## WBi in No. 156
r2SCAN+rVV10 results
formation energy per atom: 0.05 eV atom⁻¹

## Zr3Mo2Co2Si2 in No. 187
DFT (r2SCAN) results
crystallographic density D_x: 7.26 g cm⁻³
energy above the convex hull of competing phases: 131 meV/atom
cohesion energy: 5.70 eV atom⁻¹
electronic density of states at the Fermi level N(E_F): 0.75 per eV per atom

## CsRbKAuPb3Sn in Pc, (101) surface
r2SCAN+rVV10 results
surface energy: 0.28 J m⁻²

## SrPrMn2As2N in I4mm
DFT (r2SCAN) results
remark: 4f moments left out
net spin moment: 0.00 μ_B/atom

## BaInBi in No. 156
r2SCAN+rVV10 results
formation energy per atom: -0.77 eV atom⁻¹

## Sc2Re in Pm
DFT (r2SCAN) results
remark: the magnetic order is undecided
maximum on-site magnetic moment: 0.47 μB
saturation magnetisation μ_0M_s: 0.16 T
magnitude of the spin polarization at the Fermi level: 3 %
magnetic energy difference ΔE = E_other − E_FM (lowest-energy other order): 0.0 meV per magnetic atom

## InMo3N5 in Amm2
DFT (r2SCAN) results
remark: the magnetic order is undecided
net spin moment: 0.02 μ_B/atom

## VOF in No. 1
derived from the RPA on the spins' coupling (on r2SCAN+U's orbitals) results
RPA stabilization energy of the lowest antiferro- or ferrimagnetic order over FM: 49 meV per magnetic atom